Simulation summary

| Formula | Symmetry | Case | Method | Result |
|---|---|---|---|---|
| KOs2O8 | P-1 | 189Os Mössbauer spectrum | r2SCAN+rVV10 | Os IS (vs. 189Ir source) -3.06 mm/s |
| Tc3Rb2Se6 | C2/c | - | r2SCAN+rVV10 | average volume per atom 25 Å³ per atom |